Calculated properties

Q: What does r²SCAN+rVV10 give for monoclinic Ba$_{2}$Sr$_{5}$B$_{4}$S$_{13}$ [C2/c]?
A: The K$_{0}$ is 42 GPa.

Q: What does r²SCAN give for tetragonal Pd$_{4}$Au$_{5}$ [I4/mmm]?
A: The K$_{0}$ is 169 GPa.